Formula	System	Functional	Remark	Oxygen K-edge XAS onset (0.25 Mb cross-section threshold) [eV]	Center of mass of the O K-edge XAS spectrum between 528 and 548 eV [eV]	O K-edge XANES peak energy (peak 1 of 3) [eV]	O K-edge absorption peak energy (2nd of 3 peaks) [eV]	Energy of the 3rd of 3 peaks in the O K-edge XAS spectrum [eV]
amorphous InGaZnO4 of low density (5.24 g/cm³)	O atom (neighbours Ga at 1.87 Å (which has 4 O), Ga at 1.90 Å (4 O), In at 2.23 Å (6 O)), defect-free, quenched sample 1, 1 eV broadening, energy scale calibrated to ZnO's measured peak	r2SCAN with a full core hole	such values missed their lab check; a learned potential made the glass	532.49	538.20	534.6	541.0	545.4